Calculated properties

crystal, symmetry, functional, formation energy [eV per atom]
AlPt2Sc, P63/mmc, r2SCAN+D3(BJ)-ATM, -1.26